[r²SCAN+U] HfV3O9 (space group Cc): modulus of elasticity in shear = 25 GPa, modulus of elasticity = 62 GPa
[r²SCAN+rVV10] Sc5S7 (space group C2/m): modulus of elasticity in shear = 49 GPa, modulus of elasticity = 126 GPa
[r2SCAN meta-GGA] Fe6Ga2B (space group Fm-3m): modulus of elasticity in shear = 30 GPa, modulus of elasticity = 83 GPa
[r2SCAN meta-GGA] YW15Ru48 (space group Fmm2): modulus of elasticity in shear = 158 GPa, modulus of elasticity = 405 GPa
[r2SCAN meta-GGA] Ce4Ni3Ga16 (space group P4/mmm): modulus of elasticity in shear = 55 GPa, modulus of elasticity = 135 GPa
[r²SCAN+rVV10] Cs3Ag2F6 (space group I4/mmm): modulus of elasticity in shear = 16 GPa, modulus of elasticity = 43 GPa
[r2SCAN meta-GGA] Zr8C4N3 (space group R-3m): modulus of elasticity in shear = 153 GPa, modulus of elasticity = 372 GPa
[r2SCAN meta-GGA] MnGa14AlO24 (space group P1): modulus of elasticity in shear = 71 GPa, modulus of elasticity = 188 GPa
[r2SCAN meta-GGA] Pd3Bi2S2 (space group I213): modulus of elasticity in shear = 16 GPa, modulus of elasticity = 44 GPa
[r2SCAN meta-GGA] La2Bi2Ti3O12 (space group Pc): modulus of elasticity in shear = 65 GPa, modulus of elasticity = 161 GPa
[r2SCAN meta-GGA] LaAgAs2 (space group Pbcm): modulus of elasticity in shear = 41 GPa, modulus of elasticity = 105 GPa
[r²SCAN+rVV10] Tl2SnSb2Te6 (space group P-31m): modulus of elasticity in shear = 13 GPa, modulus of elasticity = 34 GPa
[r2SCAN meta-GGA] Ca2FeReO6 (space group P2_1/c): modulus of elasticity in shear = 74 GPa, modulus of elasticity = 195 GPa
[r2SCAN meta-GGA] FeNbTe3 (space group P2_1/m): modulus of elasticity in shear = 15 GPa, modulus of elasticity = 36 GPa
[r2SCAN meta-GGA] Mg4Hg3Ga (space group P4/mmm): modulus of elasticity in shear = 14 GPa, modulus of elasticity = 40 GPa
[r2SCAN meta-GGA] Rb2CuVS4 (space group Fddd): modulus of elasticity in shear = 11 GPa, modulus of elasticity = 28 GPa
[r2SCAN meta-GGA] TiGe53 (space group F-43m): modulus of elasticity in shear = 49 GPa, modulus of elasticity = 120 GPa
[DFT-LDA] Nb5Ge (space group Cmmm): modulus of elasticity in shear = 39 GPa, modulus of elasticity = 109 GPa
[r2SCAN meta-GGA] TiAl3-type NbGa3: modulus of elasticity in shear = 98 GPa, modulus of elasticity = 238 GPa
[r2SCAN meta-GGA] BaCuGa (space group P2_13): modulus of elasticity in shear = 20 GPa, modulus of elasticity = 52 GPa
[r2SCAN meta-GGA] FeCo4Ni4 (space group I4/mmm): modulus of elasticity in shear = 95 GPa, modulus of elasticity = 248 GPa
[r2SCAN meta-GGA] Mg2Ga (space group P-62c): modulus of elasticity in shear = 24 GPa, modulus of elasticity = 62 GPa
[r2SCAN meta-GGA] V2GeC (space group P6_3/mmc): modulus of elasticity in shear = 108 GPa, modulus of elasticity = 273 GPa
[r²SCAN+rVV10] LiLaAs (space group P-6m2): modulus of elasticity in shear = 47 GPa, modulus of elasticity = 114 GPa
[r2SCAN meta-GGA] Ba2MgF6 (space group I4/mmm): modulus of elasticity in shear = 37 GPa, modulus of elasticity = 94 GPa
[r²SCAN+rVV10] Mg3HgSe4 (space group P-43m): modulus of elasticity in shear = 16 GPa, modulus of elasticity = 43 GPa
[r2SCAN meta-GGA] La2Ir2Ga (space group C2/c): modulus of elasticity in shear = 26 GPa, modulus of elasticity = 71 GPa
[GGA-PBEsol] Nb4GaC2 (space group Cmcm): modulus of elasticity in shear = 109 GPa, modulus of elasticity = 283 GPa
[r2SCAN meta-GGA] Zn2GaPN4 (space group I-4): modulus of elasticity in shear = 110 GPa, modulus of elasticity = 279 GPa
[r²SCAN+rVV10] ordered Mg0.6Cd0.4Te (space group R3m): modulus of elasticity in shear = 13 GPa, modulus of elasticity = 36 GPa
[r²SCAN+rVV10] Fe4Co5 (space group I4/mmm): modulus of elasticity in shear = 125 GPa, modulus of elasticity = 312 GPa
[r²SCAN+rVV10] BaCuTe2 (space group P4/nmm): modulus of elasticity in shear = 16 GPa, modulus of elasticity = 42 GPa